[PBEsol] CrPtTe2 (space group P-3m1, no. 164), (10-10) slab, 10.9 Å film: work function φ = 4.67 eV
[r2SCAN] Cu2Al3 (space group P-3m1, no. 164), (10-10) slab, 14.4 Å film: work function φ = 4.70 eV
[LDA] MoTe2, neutral Te vacancy (site 2 of 2) in a sheet, 36-atom cell: work function φ = 4.74 eV
[PBE] NiCu (space group P4/nmm, no. 129), (001) slab, 21.1 Å film: work function φ = 4.64 eV
[LDA] TiNbRu2 (space group Fm-3m, no. 225), (110) slab, 6.6 Å film: work function φ = 4.45 eV
[optB86b-vdW] AgCuAl (space group Imm2), (100) surface, 9.1 Å film: work function φ = 4.47 eV
[r2SCAN] copper (Cu), (001) slab, 5.4 Å film: work function φ = 4.66 eV; vs lab value: work function 4.59 eV (fcc, single crystal, (001) face)
[PBEsol+D3(BJ)] Si2CGe (space group R3m, no. 160), (11-20) slab, 7.1 Å film: work function φ = 4.70 eV
[r2SCAN] FeCo, (110) slab, about 10 Å thick, with Mn for the outermost Co: work function φ = 4.47 eV
[AM05] RbLi4La (space group P6/mmm, no. 191), (11-20) slab, 7.8 Å film: work function φ = 1.90 eV
[r2SCAN] WRuN (space group P4/nmm, no. 129), (100) slab, 5.6 Å film: work function φ = 4.90 eV
[PBEsol] epsilon-cobalt monosilicide, (001) slab, 11.0 Å film: work function φ = 4.62 eV; vs lab value: CoSi (P213): work function 4.87 eV (polycrystal)